Calculated properties

- Ag$_3$Mg$_2$AuGe$_2$Te$_8$(110) surface [P-4, No. 81]: r2SCAN+rVV10 surface energy per unit area 0.46 J m⁻²
- W2B [I4/mcm], (312) surface: r2SCAN work function Φ 4.57 eV
- Sc4Hf2TaWOs8 [P4/mmm]: r2SCAN net spin moment 0.00 μB per atom
- Mg$_2$Ti$_3$AlB$_{12}$ [P6/mmm, No. 191]: r2SCAN mean atomic volume 8.8 Å³/atom
- Au$_2$SbAsTe$_2$ [P2$_1$/c, No. 14]: r2SCAN bulk modulus B 26 GPa
- BaCa$_2$O$_3$(10-12) surface [P-3m1, No. 164]: r2SCAN surface energy per unit area 0.50 J m⁻²
- AlMo(BO$_3$)$_2$ [R-3, No. 148]: r2SCAN+U mean atomic volume 9.0 Å³/atom
- Mg$_2$TiN$_2$ [P-3m1, No. 164], spin-orbit: if heavy: r2SCAN with the coupling to phonons Sommerfeld constant from r2SCAN with any spin-orbit coupling correction included 5.30 mJ/(mol K²)
- K4Hf2(O2)F10 [C2/m]: r2SCAN+rVV10 net spin moment 0.00 μB per atom
- BeAl2SiN4 [Pmn21], temperature: 300: Boltzmann equation in PET-MAD, on a structure that the potential relaxed and DFT didn't relative coherence contribution to the lattice thermal conductivity at 300 K (BTE, machine-learned potential) 0.28 %, four-phonon scattering fraction for heat-carrying phonons at 300 K (BTE, MLIP) 1.8 %, phonon mean-free-path at a normalised accumulated thermal conductivity of 0.5 at 300 K (Peierls–Boltzmann equation, ML interatomic potential) 141.6 nm, a-axis lattice thermal conductivity at 300 K (BTE, machine-learned potential) 67.36 W m-1 K-1, lattice thermal conductivity κ$_b$ at 300 K from BTE calculations with an ML potential 90.62 W m-1 K-1, κ$_L$,c(300 K) from MLIP + phonon BTE 88.91 W m-1 K-1
- SrPbLa2Ni2Ru2O12 [R3, No. 146]: r2SCAN maximum on-site magnetic moment 1.60 μB, μ_0M_s 0.00 T, energy of the lowest non-ferromagnetic order relative to the ferromagnetic state -22 meV per magnetic atom
- MgZr$_4$N$_6$ [C2/c, No. 15]: r2SCAN ΔH$_f$ -1.71 eV per atom
- Bi2AlRh3 (0001) [P63/mcm]: r2SCAN work function Φ 4.22 eV
- TaRu$_3$C [Pm-3m, No. 221]: r2SCAN+rVV10 bulk modulus B 320 GPa
- In4CaSrSb2As2 [P21/m]: HSE06 with spin-orbit coupling E$_{inv}$ (HSE06, negative for inverted bands) 0.11 eV, energy gap E$_g$ from HSE06 with spin-orbit interaction 0.11 eV
- Bi$_9$Te [Pmma, No. 51]: r2SCAN+rVV10 net spin moment 0.00 μB per atom
- RaBa$_2$Cu$_2$O$_5$ [Cmcm, No. 63]: r2SCAN+U ΔH$_f$ -2.06 eV per atom
- TaNb$_2$O$_3$ [P4/mmm, No. 123]: r2SCAN net spin moment 0.00 μB per atom
- ZnIn$_6$As$_4$Se$_4$(110) surface [F-43m, No. 216]: r2SCAN+rVV10 surface energy per unit area 0.69 J m⁻²
- ThRu$_4$Sb$_2$As$_{10}$ [C2/m, No. 12]: r2SCAN modulus of elasticity in shear 88 GPa, Young's modulus E 216 GPa
- BeI$_2$ (beryllium diiodide) [Ibam, No. 72], (010) facet: r2SCAN+rVV10 VBM depth below vacuum 6.46 eV
- CuGa$_3$As$_2$Se$_2$ [P-4m2, No. 115]: r2SCAN ΔH$_f$ -0.51 eV per atom
- Al$_2$Mo$_3$O$_{12}$ (aluminium molybdate) [R-3, No. 148]: r2SCAN net spin moment 0.00 μB per atom
- Cs$_3$ZrTeBr$_5$ [Cmmm, No. 65]: HSE06 calculated band-gap energy 1.71 eV
- Ni4Be8Ge [I4/m]: r2SCAN ΔH$_f$ -0.26 eV per atom
- Sc$_3$SiN$_2$(21-30) surface [P6$_3$/mmc, No. 194]: r2SCAN work function Φ 2.39 eV
- CsCu$_4$S$_3$ [P4/mmm, No. 123]: r2SCAN resistivity ρ at 300 K 100.0 uOhm cm
- Cu$_2$SiTe$_3$ [Cmc2$_1$, No. 36]: r2SCAN+rVV10 net spin moment 0.00 μB per atom
- Zn4Te3Se [P-43m], temperature: 300, grain: 50, mass of: Se, mass: 127.6: Boltzmann equation in r2SCAN+rVV10, with Se's mass set to 127.6 average lattice thermal conductivity at 300 K for a grain size of 50 nm (BTE, r2SCAN, atomic mass of one element modified) 4.42 W m-1 K-1
- Gd$_4$Sc$_4$W$_3$MoO$_{24}$ [P1, No. 1], gap: HSE06, wavelength: 193, period: 100, width: 30, height: 150: r2SCAN with the gap of HSE06, with independent particles thin-film refractive index (n) at λ = 193 nm 2.12, Im(ñ) of the film at 193 nm 1.14
- Li$_2$SiAs$_2$ [Fdd2, No. 43], carriers: both: HSE06 HSE06 electron effective mass along the lightest direction 0.39 m₀, HSE06 electron effective mass along the heaviest direction 0.63 m₀, assured electron density-of-states effective mass (HSE06) 1.10 m₀, HSE06 conduction-band complexity factor 3.2, assured Fermi surface complexity factor for electrons from HSE06 3.2, smallest HSE06 direct gap between the first and second conduction bands near the band edge 0.00 eV
- V$_3$Ru$_5$CuGe [R-3m, No. 166]: r2SCAN ΔH$_f$ -0.34 eV per atom